First-principles data

compound & symmetry & theory & remark & result \\
\hline
AlGaMgTe$_4$ & I$\bar{4}$ & DFT (r2SCAN) & signs depend on the cell's orientation & second-order nonlinear coefficient d$_{14}$ 50.9 pm/V; second-order nonlinear coefficient d$_{31}$ -9.94 pm/V \\
magnesium hexafluoroantimonate (MgSb$_2$F$_{12}$) & C2 & DFT (r2SCAN) & signs depend on the cell's orientation & second-order nonlinear coefficient d$_{22}$ 0.02 pm/V; second-order nonlinear coefficient d$_{16}$ -0.01 pm/V; second-order nonlinear coefficient d$_{23}$ 0.01 pm/V; second-order nonlinear coefficient d$_{14}$ 0.00 pm/V \\
Zn2SnSiP4 & I-4 & DFT (r2SCAN) & signs depend on the cell's orientation & second-order nonlinear coefficient d$_{14}$ -60.8 pm/V; second-order nonlinear coefficient d$_{31}$ -16.4 pm/V \\
NaCaBe$_2$B$_2$O$_6$F & Cc & DFT (r2SCAN) & signs depend on the cell's orientation & second-order nonlinear coefficient d$_{11}$ 0.37 pm/V; second-order nonlinear coefficient d$_{32}$ 0.26 pm/V; second-order nonlinear coefficient d$_{31}$ -0.25 pm/V; second-order nonlinear coefficient d$_{13}$ 0.21 pm/V; second-order nonlinear coefficient d$_{12}$ 0.15 pm/V; second-order nonlinear coefficient d$_{33}$ -0.03 pm/V \\